DFT results

Within DFT-r2SCAN, AuCu in P-3m1 is found to have an electronic DOS in a window of about ±0.2 eV centered on the Fermi energy of 0.297 states/eV per atom, an average Fermi velocity of 11.18 10⁵ m/s, a direction-averaged Drude plasma frequency of 8.329 eV, an ω_p (basal plane) of 8.862 eV, an intraband plasma frequency ω_p (E ∥ c) of 7.145 eV and a bulk resistivity × MFP, directional mean of 8.279 10⁻¹⁶ Ω m².

Within DFT-PBEsol, NbHf3CN3 in P3m1 is found to have an electronic DOS in a window of about ±0.2 eV centered on the Fermi energy of 0.218 states/eV per atom, a shear modulus (VRH average) of 165.6 GPa, a Hill-averaged Young's modulus of 414.6 GPa, a C11 of 537.0 GPa, a C12 of 159.4 GPa and a C13 of 135.7 GPa.

Ge2SSe in I-42d was studied in optB88-vdW, where its electronic DOS in a window of about ±0.2 eV centered on the Fermi energy equals 0.361 states/eV per atom.

Within DFT-PBEsol, AgYLaSr in P4mm (at the lattice parameters of CaLaYAg) is found to have an electronic DOS in a window of about ±0.2 eV centered on the Fermi energy of 1.063 states/eV per atom, a direction-averaged Drude plasma frequency of 3.151 eV, an ω_p (basal plane) of 3.156 eV, an intraband plasma frequency ω_p (E ∥ c) of 3.140 eV, a bulk resistivity × MFP, directional mean of 18.90 10⁻¹⁶ Ω m² and a ρλ figure of merit for basal-plane transport of 18.39 10⁻¹⁶ Ω m².

AlCo2Si2 in P-3m1 ((10-10) plane strained biaxially by +0.75%) was studied in DFT-PBEsol, where its electronic DOS in a window of about ±0.2 eV centered on the Fermi energy equals 0.294 states/eV per atom, its strain energy E_s equals 1.777 meV/atom and its mean biaxial stress (tension positive) equals 3.101 GPa.

Within HSE03, ScO2 in P-1 (+3% uniaxial strain along [001], other dimensions held) is found to have an electronic DOS in a window of about ±0.2 eV centered on the Fermi energy of 0.153 states/eV per atom, a strain energy E_s of 6.689 meV/atom and a uniaxial stress σ (positive in tension) of 6.226 GPa.

IrBaO2 in Cmcm was studied in mBEEF, where its electronic DOS in a window of about ±0.2 eV centered on the Fermi energy equals 0.411 states/eV per atom.

Within TM, Rh4ScMg in F-43m (at the lattice parameters of MgLaRh4) is found to have an electronic DOS in a window of about ±0.2 eV centered on the Fermi energy of 0.856 states/eV per atom.

Within HSEsol, Zn2In in I4/mmm is found to have an electronic DOS in a window of about ±0.2 eV centered on the Fermi energy of 0.265 states/eV per atom.

Within DFT-r2SCAN, Ge4C in R3m (+1% biaxial strain in the (0001) plane) is found to have an electronic DOS in a window of about ±0.2 eV centered on the Fermi energy of 0.090 states/eV per atom, a strain energy E_s of 2.258 meV/atom and a mean biaxial stress (tension positive) of 1.938 GPa.

NbScAs in P4/nmm was studied in optB88-vdW, where its electronic DOS in a window of about ±0.2 eV centered on the Fermi energy equals 0.618 states/eV per atom.

Within DFT (LDA), TiMoS2Se2 in P-6m2 is found to have an electronic DOS in a window of about ±0.2 eV centered on the Fermi energy of 0.424 states/eV per atom, a shear modulus (VRH average) of 30.33 GPa, a Hill-averaged Young's modulus of 77.71 GPa, a C11 of 184.1 GPa, a C12 of 53.50 GPa and a C13 of 18.12 GPa.